Simulation summary

When monoclinic SrLa3Cu4O10 in Pm is calculated with r2SCAN, the D(EF) is 0.097 per eV per atom.
We ran r2SCAN on trigonal Tm2O2S in P-3m1 and found that its me* is 0.67 m_e.
When In2CrTeO8 in Cmmm is calculated with r2SCAN, the shear modulus is 83.0 GPa, the Young's modulus (Y) is 217 GPa, the Poisson's ratio ν is 0.31, the crystallographic density Dx is 6.34 g/cm³, the bulk modulus under hydrostatic loading is 183 GPa and the elastic anisotropy (universal index) is 2.4.
When monoclinic Ti(NO3)4 in P21/c is calculated with r²SCAN+rVV10, the n-type DOS effective mass is 23 m_e, the CB effective density of states at 300 K is 2.8e+21 per cm³, the gap to the next-higher conduction band is 0.00 eV, the hole mass is 23 m_e, the density of states effective mass of holes is 19 m_e and the effective density of states at the valence band edge at 300 K is 2.1e+21 per cm³.
We ran r2SCAN on AgN3O4 in Pbca and found that its avg. Bader charge (Ag) is 0.77 e, its avg. Bader charge (N) is 0.40 e and its avg. Bader charge (O) is -0.49 e.
When orthorhombic Ti3Si in Pmmn is calculated with r2SCAN, the reflectivity at 450 nm is 51 %, the reflectivity at 550 nm is 55 %, the reflectivity at 633 nm is 56 % and the reflectivity at 650 nm is 56 %.
When cubic WFe4Ir in F-43m is calculated with r2SCAN, the saturation magnetisation μ_0M_s is 1.42 T and the spin polarization P at the Fermi energy is -17 %.
When O3-NaRhO2 is calculated with r²SCAN shifted to the HSE06 gap, the ordinary-ray index of refraction at a wavelength of 589 nm is 2.52 and the real part of the refractive index for E ∥ c at 589 nm is 2.13.